DFT results

formula & symmetry & system & theory & remark & result \\
\hline
titanium(IV) telluride & - & 2D form & DFT (LDA) & doubtful & DOS within ~0.2 eV of EF 0.504 states/eV per atom \\
ferrous bromide & - & 2D form & DFT-PBEsol & doubtful & DOS within ~0.2 eV of EF 0.978 states/eV per atom \\
ZrSiCSn & P3m1 & lattice parameters set to GeSiCSn values & DFT-PBEsol & - & DOS within ~0.2 eV of EF 0.179 states/eV per atom \\
RhPt & R3̄m & - & DFT-PBE & - & DOS within ~0.2 eV of EF 1.613 states/eV per atom; average vF 4.467 10⁵ m/s \\